| Crystal | Space group | Method | Density of states within about 0.2 eV of the Fermi level [states/eV per atom] |
|---|---|---|---|
| Ti$_{2}$SiMoC$_{4}$ | #12 | optB88-vdW | 0.320 |